DFT results

Formula & Functional & Binding energy [eV] & log₁₀ ΔV_GS(th) (mV) & log₁₀ J_G (A cm⁻²) & log10 of the RTN magnitude in µV \\
\hline
threefold N in HfO2, 5 nm on 1.5 nm of SiO2 & VASP (HSE06 single points, Freysoldt) & 0.000 & 0.338 & -5.83 & 2.58 \\